{"compound": "KNaI2", "space_group": "R-3m", "system": "neutral K vacancy, 28-atom cell, from the pure elements", "method": "DFT-LDA", "remark": "doubtful: it includes the strain energy of another functional's geometry", "formation energy [eV]": 4.29}
{"compound": "tetragonal Sr2ZrSnO6", "space_group": "I4/m", "method": "GGA-PBEsol", "calculated band gap [eV]": 4.09}